Calculated properties

compound, space group, functional, remark, enthalpy of formation [eV per atom], expt.
NiBr2, P42/mnm, DFT-LDA, doubtful: it includes the strain energy of another functional's geometry, -0.57, NiBr2 (R-3m): formation enthalpy -211.9 kJ/mol (298.15 K)